crystal, symmetry, case, theory, remark, E_surf [J/m^2], experiment
PbCdTe₂, Pmn2₁, "(100) surface plane, 6.8 Å thin film", LDA, doubtful: it includes the strain energy of another functional's geometry, 0.55, -
Li₄NH, I4₁/a, "(001) surface plane, 9.8 Å thin film", r2SCAN, -, 0.90, -
Mg₃Cd, P6₃/mmc, "(10-10) surface plane, 10.9 Å thin film", PET-OMAD-S (machine-learned potential), -, 0.64, -
fluorite-type NiSi₂, -, "(111) surface plane, 15.6 Å thin film", PBEsol, -, 1.22, -
rock-salt PbSe, Fm-3m, "(001) surface plane, 15.5 Å thin film", MACE-MPA-0 (machine-learned potential), -, 0.18, -
BaSrZr2O6, I-42m, "(100) surface, 8.8 Å film", PBE, -, 1.04, -
AgAuIn₂O₄, P-6m2, "(11-20) surface plane, 6.6 Å thin film", PBE+D3, doubtful: it includes the strain energy of another functional's geometry, 1.25, -
akimotoite (MgSiO3), R-3, "(0001) surface, 13.7 Å film", SevenNet-0 (machine-learned potential), -, 0.98, -
PbSn, Pmma, "(001) surface plane, 13.4 Å thin film", PET-OMat-S (machine-learned potential), -, 0.49, -
CoNiSi₂, Pmc2₁, "(010) surface plane, 11.5 Å thin film", SevenNet-l3i5 (machine-learned potential), -, 2.65, -
WGe₂, I4/mmm, "(100) surface plane, 8.4 Å thin film", optB86b-vdW, doubtful: it includes the strain energy of another functional's geometry, 2.15, -
Li2AgSn, F-43m, "(110) surface, 4.7 Å film", PET-OMAD-S (machine-learned potential), -, 0.70, -
HfTiGe₂Si₂, F222, "(110) surface plane, 4.4 Å thin film", PBEsol, doubtful: it includes the strain energy of another functional's geometry, 1.40, -
RuNiAl₂, P4/mmm, "(110) surface plane, 12.6 Å thin film", PBE, doubtful: it includes the strain energy of another functional's geometry, 1.91, -
CoPtSi₄, P4/mmm, "(101) surface plane, 9.6 Å thin film", PBE, -, 1.06, -
MgZnO₂, R-3m, "(10-10) surface plane, 4.4 Å thin film", PBE, -, 1.71, -
MnNbAs2, P-3m1, "(11-20) surface, 3.4 Å film", MACE-MPA-0 (machine-learned potential), -, 0.86, -
Ag₂CuSn, P2₁/m, "(010) surface plane, 9.1 Å thin film", RPBE, doubtful: it includes the strain energy of another functional's geometry, 0.52, -
Al3PAs2, I-4m2, "(100) surface, 5.9 Å film", PET-OMat-S (machine-learned potential), -, 0.80, -
PtCu₂Al₂, C2/m, "(001) surface plane, 8.9 Å thin film", PBEsol, doubtful: it includes the strain energy of another functional's geometry, 1.65, -
rutile TiO2, P42/mnm, "(110) surface, 9.7 Å film", PBEsol+U, doubtful: it includes the strain energy of another functional's geometry, 0.91, "TiO2 (rutile, P42/mnm): mean surface energy 2.2 J/m² (calorimetry)"
Sc₂O₃, R-3c, "(0001) surface plane, 7.2 Å thin film", PBEsol, doubtful: it includes the strain energy of another functional's geometry, 1.15, -
GeSiN₂O, P2₁, "(100) surface plane, 14.4 Å thin film", PBEsol, -, 1.74, -
PdSe₂, Pa-3, "(001) surface plane, 12.4 Å thin film", PET-OMat-S (machine-learned potential), -, 0.21, -